First-principles data

Task: estimate the DFT (r2SCAN) result for Al1 As3 Ga3 Sb1 in #160 (under +2.4% shear between [0001] and [1-100]).
Answer: mean NN distance 2.473 Å, minimum first-shell distance around Sb 2.561 Å and distance from antimony to the furthest atom in its first coordination sphere 2.666 Å